Calculated properties

TbNi2P2 (I4/mmm) was studied in mBEEF, where its density of states within about 0.2 eV of the Fermi energy equals 1.104 states/eV per atom, its spin polarization P close to the Fermi level equals -71.64 % and its maximum local spin moment equals 5.711 μ_B.
The (110) surface of Zn2PdNb (P4/mmm, #123) (4.1 Å thin film) was studied in PBEsol (remark: doubtful), where its density of states within about 0.2 eV of the Fermi energy equals 0.681 states/eV per atom.
Within HSE06, a (001)-cut slab of HfGe (around 10 angstroms thick, outermost germanium swapped out for silicon) is found to have a density of states within about 0.2 eV of the Fermi energy of 0.213 states/eV per atom.
The (110) surface of ZrHfSi2 (P4/mmm, #123) (5.3 Å thin film) was studied in PBEsol (remark: doubtful), where its density of states within about 0.2 eV of the Fermi energy equals 0.434 states/eV per atom.
Within r2SCAN+SOC, the (001) surface of SnAg6Au5 (Immm, #71) (18.4 Å thin film) (remark: doubtful) is found to have a density of states within about 0.2 eV of the Fermi energy of 0.298 states/eV per atom.
Within HSE06, the (100) surface of Rh3RuHf4 (I4/mmm, #139) (6.8 Å thin film) is found to have a density of states within about 0.2 eV of the Fermi energy of 0.607 states/eV per atom.
Within PBEsol, a (110) film of ZrAuZn2 (about 9 Å thick, with Cd for the outermost Zn) is found to have a density of states within about 0.2 eV of the Fermi energy of 0.503 states/eV per atom.
Within r2SCAN+SOC, the (100) surface of Cu5Ge (C2/m) (3.8 Å film) is found to have a density of states within about 0.2 eV of the Fermi energy of 0.353 states/eV per atom.
Within WC, the (101) surface of AlTa2 (I4/mcm, #140) (5.9 Å thin film) is found to have a density of states within about 0.2 eV of the Fermi energy of 0.886 states/eV per atom.
Mg2ZnSi (Amm2) was studied in HSE06, where its density of states within about 0.2 eV of the Fermi energy equals 0.227 states/eV per atom and its mean Fermi velocity ⟨vF⟩ equals 10.28 10⁵ m/s.
The (010) surface of Ga3PtSc2YGe2 (Amm2, #38) (5.9 Å thin film) was studied in HSE06, where its density of states within about 0.2 eV of the Fermi energy equals 0.266 states/eV per atom.
CeAl2Ge2 (P-3m1) was studied in HSE06, where its density of states within about 0.2 eV of the Fermi energy equals 0.674 states/eV per atom, its spin polarization P close to the Fermi level equals 66.68 % and its maximum local spin moment equals 1.040 μ_B.